DFT results

[r2SCAN meta-GGA] Ti2N (P42/mnm), Na in an interstitial position (Na(i)): Na magnetic moment = 0 μB, V_rel = 10.9 Å^3, shortest sodium-titanium distance = 2.33 Å, shortest sodium-nitrogen distance = 2.53 Å